First-principles data

Formula; Space group; Case; Theory; Result
MgCdZn₂O₄; P4̄2m, no. 111; -; SevenNet-0 (machine-learned potential); volume 13 Å³ per atom
YAl₅N₆; P3̄m1, no. 164; external pressure of 4 GPa; PBE0@PBE; calculated bandgap 2.1 eV